Formula & System & Method & Remark & Result \\
\hline
polar orthorhombic Hf0.5Zr0.5O2 (space group 29) with cation-site Zn at 9.38% and compensating O vacancies on 4.69% of the O sublattice & zero external stress, random alloy modelled by one Zr15Hf14Zn3O61 SQS & HSE & linear only in small fields & mean static dielectric constant at fixed strain 24.5; long-axis (a) static dielectric constant, strain-clamped 20.6; ε22^S (static) 24.9; clamped static relative permittivity along the polar axis c 28.0 \\
P21/c-phase Hf0.75Zr0.25O2 with an uncompensated oxygen-vacancy concentration of 1.56% of oxygen sites & zero external stress, random alloy modelled by one Hf24Zr8O63 SQS & HSE06 on r²SCAN+rVV10 geometries & not checked against measurements & highest occupied electronic level measured from that of the polar Pca2_1 structure, with energies lined up at the anions -0.10 eV; conduction band minimum relative to that of the polar Pca21 phase (aligned at the anions) -0.09 eV \\